DFT results

1. Hf₃NbC₄ [Pm-3m, cubic]: hybrid DFT (HSE06) K_0 268 GPa
2. CaBiS₂Br [C2/m, monoclinic]: rev-vdW-DF2 K_0 35 GPa
3. LaHg₃Al [I4mm, tetragonal]: DFT (PBEsol) K_0 76 GPa
4. NbAl3 [R-3m]: DFT (r2SCAN) K_0 134 GPa
5. SrYGa [P4/nmm, tetragonal]: DFT (PBEsol) K_0 34 GPa
6. SrB₂O₄ [Cccm, orthorhombic]: SevenNet-l3i5 (machine-learned potential) K_0 88 GPa
7. KInC₂O₆ [R-3, rhombohedral]: DFT (PBEsol) K_0 52 GPa
8. Co₅Al₄Sn [P4/mmm, tetragonal]: DFT (r2SCAN) K_0 190 GPa
9. RhPtZnGa [Pmmm, orthorhombic]: DFT (PBEsol) K_0 207 GPa
10. Cd₂MgSTe₂ [P3m1, trigonal]: PET-OMat-S (machine-learned potential) K_0 39 GPa
11. SrZnOTe [Cmc2₁, orthorhombic]: MACE-MPA-0+D3(BJ) (machine-learned potential) K_0 51 GPa
12. K₂PtSb₂ [Cmcm, orthorhombic]: DFT (PBEsol) K_0 18 GPa
13. LaNi₃Zn₂ [Cmmm, orthorhombic]: DFT (PBEsol) K_0 124 GPa
14. Ca2NiPtGa [Imm2]: MACE-MPA-0 (machine-learned potential) K_0 62 GPa
15. Hg₃Cd₅S₅Se₃ [P3m1, trigonal]: PET-MAD-S 1.6 (machine-learned potential) K_0 54 GPa
16. CsRbGeBr₄ [I4mm, tetragonal]: MACE-MPA-0+D3(BJ) (machine-learned potential) K_0 16 GPa